compound  case  theory  remark  result
low quartz (silicon(IV) oxide)  (Ge(Si)–Cuᵢ) defect complex, charge +2, spin 1/2, about C1 symmetry  r²SCAN on HSE06 geometries  -  total net spin on copper atoms 0.70 electrons; total net spin on germanium atoms 0.00 electrons; total net spin on oxygen atoms 0.30 electrons; total net spin on silicon atoms 0.00 electrons
monoclinic hafnium(IV) oxide  (Sn(Hf)–Cuᵢ) defect complex, charge 0, spin 1/2, about C1 symmetry  r²SCAN on HSE06 geometries  this charge is never the stable one  total net spin on copper atoms 0.10 electrons; total net spin on hafnium atoms 0.07 electrons; total net spin on oxygen atoms 0.50 electrons; total net spin on tin atoms 0.33 electrons